First-principles data

Compound  Space group  Method  Result
Pd12VHf3  P4/mmm  r²SCAN  net magnetic moment μ 0.12 μ_B/atom
PdNi2Y6  Immm  r²SCAN  reflectivity (450 nm) 50 %; reflectivity (550 nm) 56 %; reflectivity (633 nm) 57 %; reflectivity (650 nm) 57 %